| Compound | Case | Functional | Remark | Result |
|---|---|---|---|---|
| amorphous In-Ga-Zn-O (In:Ga:Zn = 3:1:2) | O atom (bonded to 2 In, 1 Ga and 1 Zn; 3.22 Å from the defect) at an O vacancy holding two H (charge +2; as one H on metal and a hydroxyl; the missing O was bonded to 4 In; nearest metals In at 2.1 Å, In at 2.3 Å, In at 2.3 Å, In at 2.6 Å and Ga at 3.5 Å) | HSE06 on r2SCAN geometries | such values missed their lab check; a learned potential made the glass | ¹⁷O QCC (C_Q) -2.94 MHz |
| non-crystalline Ga2O3 | O atom (bonded to 3 Ga at 1.85 to 1.89 Å), defect-free, quenched sample 6 | LAK on r2SCAN geometries | such values missed their lab check; a learned potential made the glass | ¹⁷O QCC (C_Q) 5.04 MHz |
| amorphous indium zinc oxide with an atomic In:Zn ratio of 1:5 | O atom (bonded to 1 In and 3 Zn; to 4 Zn without the defect; 2.21 Å from the defect) at an O vacancy (charge +2; the missing O was bonded to 4 Zn; nearest metals Zn at 2.2 Å, Zn at 2.2 Å, Zn at 2.3 Å, Zn at 2.6 Å and In at 2.9 Å) | HSE06 on r2SCAN geometries | such values missed their lab check; a learned potential made the glass; the sign means little, as η is near 1 | ¹⁷O QCC (C_Q) -1.84 MHz |
| amorphous In-Ga-Zn-O (In:Ga:Zn = 3:2:1) | O atom (bonded to 1 In, 2 Ga and 1 Zn; 3.04 Å from the defect) at an O vacancy with one H 2.8 Å away (charge -1; as H on metal; the missing O was bonded to 4 In; the metals nearest to the vacant site are In at 1.7 Å, In at 2.0 Å, In at 2.2 Å, In at 2.4 Å and Ga at 3.4 Å) | HSE06 on r2SCAN geometries | such values missed their lab check; a learned potential made the glass; it may ionize in a larger cell; metals trap two of the electrons, and in HSE06 such forms are almost never as stable as charge +1 | ¹⁷O QCC (C_Q) -2.92 MHz |
| amorphous Ga-Zn oxide (Ga:Zn = 5:1) | O atom (bonded to 3 Ga and 1 Zn at 1.86 to 2.20 Å), defect-free, quenched sample 3 | LAK on r2SCAN geometries | such values missed their lab check; a learned potential made the glass | ¹⁷O QCC (C_Q) 3.19 MHz |
| amorphous gallium zinc oxide with an atomic Ga:Zn ratio of 2:1 | O atom (bonded to 4 Ga; to 3 Ga without the defect; 3.50 Å from the defect) at an O vacancy (charge +2; the missing O was bonded to 3 Ga; nearest metals Ga at 1.9 Å, Ga at 1.9 Å, Ga at 2.1 Å, Ga at 3.2 Å and Zn at 3.5 Å) | r²SCAN | such values missed their lab check; a learned potential made the glass; includes a lasting rearrangement of the glass | ¹⁷O QCC (C_Q) 3.60 MHz; EFG tensor asymmetry 0.63 |
| amorphous In-Ga-Zn-O (In:Ga:Zn = 3:1:1) | O atom (bonded to 2 In and 1 Ga at 1.98 to 2.14 Å), defect-free, quenched sample 5 | LAK on r2SCAN geometries | such values missed their lab check; a learned potential made the glass | ¹⁷O QCC (C_Q) 5.19 MHz |
| amorphous indium gallium oxide with an atomic In:Ga ratio of 1:1 | O atom (bonded to 1 In and 2 Ga; 3.76 Å from the defect) at interstitial H (charge +1; as a hydroxyl; nearest metals Ga at 2.4 Å, Ga at 2.7 Å, In at 2.8 Å, In at 2.8 Å and In at 2.8 Å) | LAK on r2SCAN geometries | such values missed their lab check; a learned potential made the glass | ¹⁷O QCC (C_Q) 4.71 MHz |
| amorphous In-Ga-Zn-O (In:Ga:Zn = 2:3:1) | O atom (bonded to 1 In and 2 Ga; 3.24 Å from the defect) at interstitial H (charge +1; as a hydroxyl; nearest metals Ga at 2.5 Å, Zn at 2.6 Å, Zn at 2.8 Å, In at 2.9 Å and In at 2.9 Å) | LAK on r2SCAN geometries | such values missed their lab check; a learned potential made the glass | ¹⁷O QCC (C_Q) 5.47 MHz |
| amorphous In-Zn oxide (In:Zn = 2:1) | O atom (bonded to 3 In and 1 Zn; 3.51 Å from the defect) at interstitial H (charge +1; as a hydroxyl; nearest metals Zn at 2.4 Å, In at 2.5 Å, Zn at 2.5 Å, In at 2.9 Å and Zn at 3.1 Å) | r²SCAN | such values missed their lab check; a learned potential made the glass; the sign means little, as η is near 1 | ¹⁷O QCC (C_Q) 2.29 MHz; EFG tensor asymmetry 0.93 |
| amorphous In-Ga-Zn oxide (In:Ga:Zn = 1:2:1) | O atom (bonded to 4 In and 1 Ga at 2.10 to 2.61 Å), defect-free, quenched sample 7 | LAK on r2SCAN geometries | such values missed their lab check; a learned potential made the glass | ¹⁷O QCC (C_Q) 1.96 MHz |
| amorphous gallium zinc oxide with an atomic Ga:Zn ratio of 1:2 | O atom (bonded to 1 Ga and 3 Zn; to 1 Ga and 2 Zn without the defect; 2.42 Å from the defect) at an O vacancy (charge +2; the missing O was bonded to 2 Ga and 2 Zn; nearest metals Zn at 2.1 Å, Ga at 2.2 Å, Ga at 2.5 Å, Zn at 2.6 Å and Zn at 3.1 Å) | r²SCAN | such values missed their lab check; a learned potential made the glass; includes a lasting rearrangement of the glass | ¹⁷O QCC (C_Q) -2.63 MHz; EFG tensor asymmetry 0.76 |
| amorphous indium gallium oxide with an atomic In:Ga ratio of 2:1 | O atom (bonded to 3 In; 3.48 Å from the defect) at an O vacancy holding one H (charge -1; as H on metal; the missing O was bonded to 2 In and 1 Ga; nearest metals Ga at 1.9 Å, In at 2.2 Å, In at 2.3 Å, In at 3.0 Å and In at 3.6 Å) | r²SCAN | such values missed their lab check; a learned potential made the glass; it may ionize in a larger cell; metals trap two of the electrons, and in HSE06 such forms are almost never as stable as charge +1; includes a lasting rearrangement of the glass | ¹⁷O QCC (C_Q) 3.96 MHz; EFG tensor asymmetry 0.72 |
| amorphous In-Ga-Zn-O (In:Ga:Zn = 4:1:1) | O atom (bonded to 4 In; 3.48 Å from the defect) at an O vacancy (charge 0; the missing O was bonded to 4 In; nearest metals In at 1.9 Å, In at 2.2 Å, In at 2.3 Å, In at 2.7 Å and In at 3.9 Å) | r²SCAN | such values missed their lab check; a learned potential made the glass | ¹⁷O QCC (C_Q) -3.66 MHz; EFG tensor asymmetry 0.49 |
| amorphous In-Ga-Zn-O (In:Ga:Zn = 2:1:3) | O atom (bonded to 2 Ga and 1 Zn; to 1 Ga and 2 Zn without the defect; 2.25 Å from the defect) at an O vacancy (charge +2; the missing O was bonded to 2 Ga and 2 Zn; nearest metals Ga at 1.9 Å, Zn at 2.4 Å, Ga at 2.4 Å, Zn at 2.5 Å and Zn at 3.6 Å) | r²SCAN | such values missed their lab check; a learned potential made the glass; includes a lasting rearrangement of the glass | ¹⁷O QCC (C_Q) 5.42 MHz; EFG tensor asymmetry 0.56 |
| amorphous gallium zinc oxide with an atomic Ga:Zn ratio of 1:1 | O atom (bonded to 1 Ga and 2 Zn; 2.95 Å from the defect) at an O vacancy holding two H (charge 0; as two H on metals; the missing O was bonded to 2 Ga and 1 Zn; nearest metals Ga at 1.7 Å, Ga at 2.9 Å, Ga at 3.1 Å, Zn at 3.6 Å and Ga at 3.7 Å) | r²SCAN | such values missed their lab check; a learned potential made the glass; includes a lasting rearrangement of the glass | ¹⁷O QCC (C_Q) 5.18 MHz; EFG tensor asymmetry 0.40 |